{"formula": "wurtzite AlSb", "sg": "P63mc", "case": "(10-10) surface, 11.3 Å film", "xc": "PBEsol", "mean distance to the nearest neighbour [Å]": 2.641, "distance between the film's outermost nuclei [Å]": 9.380, "shortest distance between two atoms [Å]": 2.586}
{"formula": "PbCdSSe", "sg": "R3m", "xc": "LDA", "elastic constant C13 [GPa]": 45.63, "elastic constant C33 [GPa]": 124.5, "elastic constant C44 [GPa]": 19.88, "Poisson's ratio (Hill average)": 0.350, "longitudinal speed of sound in a polycrystal [km/s]": 3.528, "transverse speed of sound in a polycrystal [km/s]": 1.694}